First-principles data

Formula; Symmetry; System; Functional; Remark; Result
gaseous CNMe; -; name: methyl isocyanide; binary-encounter-Bethe (BEB) theory on G0W0 levels//ωB97X-D3(BJ); not checked against measurements; "Maxwellian EII rate coefficient at kT_e = 2 eV 7.2e-17 m³/s; Maxwellian EII rate coefficient at kT_e = 3 eV 7.8e-16 m³/s; Maxwellian EII rate coefficient at kT_e = 5 eV 6.3e-15 m³/s; Maxwellian EII rate coefficient at kT_e = 10 eV 3.8e-14 m³/s"
reaction Mo(CH2CHCH2)Cp(CO)2* → Mo(CH2CHCH2)(CO)2* + (Cp)* on Mo(111); -; -; r2SCAN+rVV10//rev-vdW-DF2; this method puts whole depositions too far uphill; reaction energy at infinite separation of the adsorbed species -1.05 eV
reaction AlI* + H* → Al* + HI* on Al/Cu-terminated θ-CuAl2(101); -; -; r2SCAN+rVV10//rev-vdW-DF2; "the same calculation in rev-vdW-DF2 missed its lab check; only an estimate, as no saddle converged"; barrier height from the separately adsorbed reactants 2.04 eV
zinc-blende InP; F-43m; Y migration by the vacancy mechanism, path: the lowest for long-range travel, on In's site, paired with a vacancy of In, charge -3; hybrid DFT (HSE06); "a rival form or path lies close; the same calculation in r2SCAN missed its lab check"; "migration volume (positive if pressure raises the barrier) -2.0 Å^3; minimum ∂Em/∂ε_biax over orientations, (001) plane, tensile strain positive -42 meV/%; rate of change of the diffusion barrier with equibiaxial tensile strain in the (001) plane, highest value over orientations 92 meV/%; lowest (signed) strain coefficient of the migration energy among orientations, under uniaxial tension along [110] -27 meV/%; largest (most positive) strain coefficient of the migration energy among orientations, under uniaxial tension along [110] 81 meV/%"
the gas-phase ion-pair formation e⁻ + SbCl2(NEt2) → SbCl2⁻ + NEt2⁺ (rearranged) + e⁻; -; -; B2GP-PLYP-D3(BJ)//ωB97X-D3(BJ); "not checked against measurements; a ground state's spin is unsure"; thermochemical threshold Eth(0 K) 5.69 eV
SiH2Cl2 adsorbed on GaN(10-10), with one NH2 on each top Ga and one H on each top N; -; coverage 1.01 per nm², intact; r2SCAN+rVV10; -; "shortest bond length between an Si atom of the adsorbate and an N atom of the surface 1.95 Å; minimum H-bond length, surface N-H···Cl (H···acceptor distance) 2.31 Å; largest change in Si-Cl bond length on adsorption 0.348 Å; largest change in Si-H bond length on adsorption 0.006 Å"
clean Cu(110) surface; -; "surface Cu atom (bonded to 7 Cu, and to N of the adsorbate; 0.1 Å above the adsorbate-free surface's top heavy atom; one of 2 alike) beside the adsorbed product of the step SiMe3(NMe2) → SiMe3* + NMe2*, adsorption density 0.93 nm⁻²"; PBEsol ΔSCF on r2SCAN+rVV10 geometries; "its lab check passed, but had no case like this; the product may have lower forms"; "EB(Cu 2p3/2) (EF = 0, calibrated to one experimental line) 932.33 eV; copper 2p3/2 core-electron binding energy shift (ΔCEBE) from the same level in the substrate -0.48 eV"
C; Fd-3m; Cd on C's site, charge 0, spin 1, about C3v symmetry, nucleus: C with 3 C at 1.49 Å and 1 Cd at 1.89 Å, 3.15 Å from the atom with the most spin; r2SCAN on HSE06 geometries; in a test radical the isotropic part was over 25% off the all-electron value; "isotropic ¹³C hyperfine coupling constant -3.83 MHz; ¹³C anisotropic hyperfine parameter b (A∥ = a + 2b) -0.79 MHz"
amorphous In-Ga-Zn-O (In:Ga:Zn = 3:1:1); -; "O atom (bonded to 4 In; 2.65 Å from the defect) at interstitial H (charge -1; as H on metal; nearest metals In at 1.8 Å, In at 2.2 Å, In at 2.8 Å, Ga at 3.6 Å and In at 3.6 Å)"; DFT (r2SCAN); "such values missed their lab check; a learned potential made the glass; the structure isn't a minimum in HSE06; usually not the lowest form at this charge; includes a lasting rearrangement of the glass"; "nuclear quadrupole coupling constant C_Q of ¹⁷O -1.37 MHz; quadrupolar asymmetry 0.39"
SiO2/relaxed Si0.75Ge0.25(001); -; "O atom (bonded to 2 Si at 1.62 to 1.68 Å with an angle of 116°; 3.0 Å from the defect's centre; 0.4 Å into the amorphous SiO2 from the interface) at a Ge dangling bond (backed by two Si and one Ge) (charge 0; spin moment 1 μB; 1.4 Å into the Si0.75Ge0.25 from the interface) in a stack"; HSE06 ΔSCF; "atoms' shifts narrowly missed their lab check; one small model of the interface; the alloy is an ordered stand-in; the mean of any spin-split line"; defect-induced shift in the O 1s binding energy of the same atom -0.03 eV
amorphous oxide of In and Zn in the atomic ratio 2:1; -; "O atom (neighbours Zn at 2.05 Å (which has 5 O), In at 2.07 Å (5 O), In at 2.20 Å (5 O), In at 2.38 Å (6 O); 3.78 Å from the defect) at an O vacancy (charge 0; the missing O was bonded to 3 In and 1 Zn; nearest metals Zn at 1.8 Å, In at 1.8 Å, In at 2.5 Å, In at 2.7 Å and Zn at 3.8 Å), 1 eV broadening, energies calibrated against the measured ZnO peak"; LAK with a full core hole on r2SCAN geometries; "such values missed their lab check; a learned potential made the glass"; "oxygen K-edge XAS onset (0.25 Mb cross-section threshold) 531.03 eV; center of gravity of the O K-edge absorption from 528 to 548 eV 537.95 eV; position of the 1st of 2 absorption peaks at the O K edge 534.6 eV; energy of the 2nd of 2 maxima in the oxygen K-edge X-ray absorption spectrum 537.8 eV"
gas-phase formation of WO(CH3)F3 and Ga(CH3)2F from WOF4 and Ga(CH3)3 via ligand exchange; -; -; transition-state theory with Eckart tunneling on ωB97M-V//ωB97X-D3(BJ); "not checked against measurements; a lower saddle may exist"; "log10 of the bimolecular rate constant in cm³/(molecule·s) at 100 °C (high-pressure limit) -16.9; log10 of the bimolecular rate constant in cm³/(molecule·s) at 200 °C (high-pressure limit) -16.5; log10 of the bimolecular rate constant in cm³/(molecule·s) at 300 °C (high-pressure limit) -16.2; log10 of the bimolecular rate constant in cm³/(molecule·s) at 400 °C (high-pressure limit) -15.9"
fluorinated α-Al2O3(0001) with 15.3 F/nm²; -; ligand transfer F* + BI3 → I* + BFI2, which hands I to a top Al atom (originally bonded to 3 O and 3 F), 1.37 nm² supercell; transition-state theory on RPBE//r2SCAN+rVV10; "r2SCAN+rVV10 missed its lab check on barriers; a surface atom is also pulled from its site"; "base-10 logarithm of the forward rate per unoccupied site in s⁻¹, from the gas at 1 Torr, 150 °C -38.3; base-10 logarithm of the forward rate per unoccupied site in s⁻¹, from the gas at 1 Torr, 250 °C -30.8; base-10 logarithm of the forward rate per unoccupied site in s⁻¹, from the gas at 1 Torr, 350 °C -25.7"
the reaction H2* → 2 H* on Ru(10-15) precovered with 14.8 H per nm²; -; 1.35 nm² cell; harmonic transition-state theory on r2SCAN+rVV10//rev-vdW-DF2; "the same calculation in rev-vdW-DF2 missed its lab check on clean surfaces' barriers; an adsorbed state may be short-lived; it may split as it lands; the layer has a lower arrangement that the search missed"; "log10 of the rate constant of the forward reaction in s⁻¹ at 200 °C 12.9; log10 of the rate constant of the forward reaction in s⁻¹ at 300 °C 12.9; log10 of the rate constant of the forward reaction in s⁻¹ at 400 °C 13.0"
gaseous Ni(C2H4); -; name: (ethylene)nickel; binary-encounter-Bethe (BEB) theory on G0W0 levels//ωB97X-D3(BJ); not checked against measurements; "Maxwellian EII rate coefficient at kT_e = 2 eV 1.1e-15 m³/s; Maxwellian EII rate coefficient at kT_e = 3 eV 5.3e-15 m³/s; Maxwellian EII rate coefficient at kT_e = 5 eV 2.3e-14 m³/s; Maxwellian EII rate coefficient at kT_e = 10 eV 9.3e-14 m³/s"
Si(100)-(2×1), with one F on each dimer atom; -; one impact of a neutral 50 eV Ar atom, incident along the normal, aimed at a point 0.1 Å from the middle of the widest gap between the top atoms, on a line that passes 1.89 Å from Si 1.2 Å below the top and 0.15 Å from Si 2.5 Å below the top, slab at 0 K, depths below the host's highest atom, negative above it; r2SCAN molecular dynamics; one trajectory, not a mean; "kinetic energy (KE) of the substrate atoms at a simulation time of 26.2 fs 0.30 eV; kinetic energy (KE) of the substrate atoms at a simulation time of 31.1 fs 4.09 eV; kinetic energy (KE) of the substrate atoms at a simulation time of 32.3 fs 8.37 eV; kinetic energy (KE) of the substrate atoms at a simulation time of 84.7 fs 31.06 eV; kinetic energy (KE) of the substrate atoms at a simulation time of 209.9 fs 6.27 eV; kinetic energy (KE) of the substrate atoms at a simulation time of 377.9 fs 4.19 eV"
zinc telluride (ZnTe); -; (V_Te–Al_Zn) defect complex, charge +1, Cs symmetry, local vibrational mode: the 3rd highest of 4; DFT (r2SCAN); the structure may be metastable in r2SCAN; "mode kinetic energy fraction on the defect Al 0.82; fraction of the mode's kinetic energy on a Te atom 2.70 Å from the defect's Al atom (larger fraction of 2 such atoms) 0.05; lower of the kinetic energy distribution (KED) fractions for the 2 tellurium atoms 2.70 Å from the defect's aluminum 0.05; displacement angle θ relative to ⟨100⟩ (defect Al) 6 deg"
zinc-blende GaAs; F-43m; vacancy of As next to interstitial H, net spin 0 μB at charge 0 and 1 μB at charge -1, in a metastable form at charge 0 and -1; HISS + one-dimensional multiphonon theory with HSE06 coupling; "one charge is never the lowest (negative U); such values missed their lab check badly, and real capture can be far faster"; direct nonradiative multiphonon electron capture cross section at T = 300 K, initial charge state 0 1.7e-15 cm²
O_i point defect near the interface of a-Al2O3 on a-InGa3Zn2O8; -; 0.2 Å into amorphous Al2O3 from interface 1, bonded to 1 Ga + 1 O at charge +1 and to 2 Ga + 1 Zn at charge -2; TASK; "one site in one model; its depth differs with its charge; the same calculation in HSE06 missed its lab check"; trap energy ET − EV for the 0/-2 transition, with respect to the a-InGa3Zn2O8 valence band 1.05 eV
bare anatase TiO2(101); -; ordered monolayer of the carboxylic acid C12H25NO2 (R-COOH → RCOO* + H*, R = 11-aminoundecyl, H* on a surface anion); optB88-vdW on rev-vdW-DF2 geometries; "not checked against measurements; a small difference, which magnifies errors"; "reaction energy ΔEr per molecule inserted into the monolayer (from 2.58 to 3.45 molecules/nm², negative if downhill) -2.8 eV; reaction energy ΔEr per molecule inserted into the monolayer (from 3.45 to 5.17 molecules/nm², negative if downhill) -2.8 eV"
α-cristobalite SiO2(101) with 4.9 single silanols per nm²; -; "reaction O-ZnCl* + Sb(SiMe3)3 → O-Zn(Sb(SiMe3)2)* + SiMe3Cl (ligand swap with a co-reactant; following O-H* + ZnCl2 → O-ZnCl* + HCl; the grafted Zn is bonded to one O and one OH of the surface), 1.63 nm² cell"; ωB97M-V//r2SCAN+rVV10; "not checked against measurements; a lower path may exist"; "activation energy from the adsorbed state 1.52 eV; transition state energy with respect to the isolated reactants -0.07 eV; Ea,rev (from adsorbed products) 1.22 eV"
a-InGaZnO4 (cooling rate 3 K/ps); -; "O atom (bonded to 2 Ga and 2 Zn; 3.17 Å from the defect) at an O vacancy (charge +2; the missing O was bonded to 2 In and 1 Ga; nearest metals Ga at 2.3 Å, In at 2.5 Å, Zn at 2.6 Å, In at 2.9 Å and Zn at 3.2 Å)"; DFT (r2SCAN); "such values missed their lab check; a learned potential made the glass; includes a lasting rearrangement of the glass"; "nuclear quadrupole coupling constant C_Q of ¹⁷O 3.08 MHz; quadrupolar asymmetry 0.83"
gaseous MgCl; -; name: magnesium monochloride; binary-encounter-Bethe (BEB) theory on G0W0 levels//ωB97X-D3(BJ); not checked against measurements; "Maxwellian EII rate coefficient at kT_e = 2 eV 6.1e-16 m³/s; Maxwellian EII rate coefficient at kT_e = 3 eV 3.6e-15 m³/s; Maxwellian EII rate coefficient at kT_e = 5 eV 1.8e-14 m³/s; Maxwellian EII rate coefficient at kT_e = 10 eV 6.9e-14 m³/s"
gas-phase dissociative ionization e⁻ + CoCp(CO)(thf) → CoCp(thf)⁺ + CO + 2 e⁻; -; thf: tetrahydrofuran; PBE0-D3(BJ)//ωB97X-D3(BJ); "not checked against measurements; a ground state's spin is unsure"; thermochemical threshold Eth(0 K) 6.90 eV
amorphous GeS2 network; -; reaction Ge-S + H2S → Ge-SH + H-S of one molecule with one Ge-S bond, scission of one 2.42 Å bond chosen for its low-energy product, with 2 S around the attacked germanium and 2 Ge subtending 89° at the leaving sulfur; r2SCAN+rVV10; "not checked against measurements; a learned potential made the glass"; energy of the pre-reaction complex relative to the gas-phase molecule and the bare glass 0.38 eV
amorphous In-Ga-Zn-O (In:Ga:Zn = 1:1:2); -; "Ga atom (bonded to 4 O; 3.61 Å from the defect) at an O vacancy (charge +2; the missing O was bonded to 1 In, 1 Ga and 1 Zn; nearest metals In at 2.2 Å, Ga at 2.3 Å, Zn at 2.4 Å, Zn at 3.2 Å and Zn at 3.3 Å)"; DFT (r2SCAN); "such values missed their lab check; a learned potential made the glass"; "⁷¹Ga NMR quadrupolar coupling parameter C_Q -21.9 MHz; quadrupolar asymmetry 0.41"
adsorbate-free monoclinic HfO2(001) surface; -; ordered monolayer of the thiol C6H5F9S (R-SH → RS* + H*, R = 1H,1H,2H,2H-perfluorohexyl, H* on a surface anion); rev-vdW-DF2; "this kind of calculation missed its lab check; at one density or more, includes a rearrangement of the surface"; molecular areal density of lowest energy per molecule (candidates 1.9, 2.53 and 3.79) 1.90 molecules/nm²
the third transition state in the aqueous cleavage of the Zr-O bond of Zr(OSiH3)2(OH)-OSiH3 (a cluster model of a silicate of Zr) by HCl; -; "3 further explicit waters, etchant at 1 mol/L, its parts already together, a path on which the metal first binds the new group; at this point: Zr-O breaks"; ωB97M-V/SMD//B3LYP-D4; -; "Wiberg bond index (WBI) for the Zr-O bond to the departing group 0.14; IAO partial charge of the central Zr 1.65 e; IAO-derived partial atomic charge on the O being displaced -0.86 e"
Ni2Al3; P-3m1; Na migration by the vacancy mechanism, on Ni's site, paired with a vacancy of Ni; DFT (r2SCAN); in the lowest pair an atom of Al has filled the Ni vacancy and left its own site empty; "local magnetic moment on Na in the most stable configuration 0 μB; ΔV_rel (ground state) 11.9 Å^3; d_min(Na-Al) in the lowest-energy configuration 2.77 Å; d_min(Na-Ni) in the lowest-energy configuration 2.95 Å"
clean hexagonal La2O3(0001); -; "Cl atom (bonded to Hf, and to La of the surface; one of 2 alike) of intact adsorbed HfCl4, adsorption density 0.83 nm⁻²"; PBEsol ΔSCF on r2SCAN+rVV10 geometries; "not checked against measurements; a little less sure, as it converged slowly"; Cl 2p3/2 XPS chemical shift referenced to the Cl atom bonded to Hf in the free HfCl4 molecule -2.69 eV
reaction Ir(cyclo[CCH2CH2CHCHCH2CH2CH])(Cp)* → Ir(Cp)* + cyclo[CCH2CH2CHCHCH2CH2CH]* on Ir(111); -; -; harmonic transition-state theory on r2SCAN+rVV10//rev-vdW-DF2; "the same calculation in rev-vdW-DF2 missed its lab check on barriers; an adsorbate's ring lies on the surface, and has nearly left its metal; no saddle was found on the path"; "log10 of the rate constant of the forward reaction in s⁻¹ at 200 °C -1.0; log10 of the rate constant of the forward reaction in s⁻¹ at 300 °C 1.8; log10 of the rate constant of the forward reaction in s⁻¹ at 400 °C 3.7"
post-reaction complex of the gas-phase protolysis RuHCl(CO)3 + H2 → RuH2(CO)3 + HCl; -; multiplicity: singlet; PW6B95-D3(BJ)//ωB97X-D3(BJ); not checked against measurements; enthalpy minus the summed enthalpies of the isolated reactants, all at 298 K 41.1 kJ/mol